Within MS-PBEl, triclinic cesium rubidium bismuth hydride Cs3RbBi4H4 [P1, No. 1] (remark: doubtful: it includes the strain energy of another functional's geometry) is found to have an energy of mixing from CsBiH and RbBiH in the C2/m structure of -0.784 meV/atom.